First-principles data

* trigonal ordered PtS0.5Se1.5 (P3m1): r²SCAN+rVV10 density of states within about 0.4 eV of the Fermi level 0.189 states/eV per atom